Mg2NiRh4PtB2 (P4/mbm) was studied in r2SCAN meta-GGA, where its volume equals 13 Å³/atom.

Within r²SCAN+rVV10, NbSeBr (R3m) is found to have a density of 5.89 g/cm³, an energy above competing phases of 9 meV/atom and a cohesive energy of 4.75 eV/atom.

Within r²SCAN+D4, LiOH·2H2O (P1) is found to have a volume of 8 Å³/atom.

O$_{6}$ThTi$_{2}$ (#12) was studied in DD-r²SCANH with spin-orbit coupling, where its theoretical band gap equals 5.2 eV.